Simulation summary

Task: estimate the LDA result for FeSb3 skutterudite.
Answer: N(E) within ~0.4 eV of E_F 0.796 states/eV per atom, spin polarization ratio near the Fermi energy -45.80 % and largest on-site spin moment 0.748 μ_B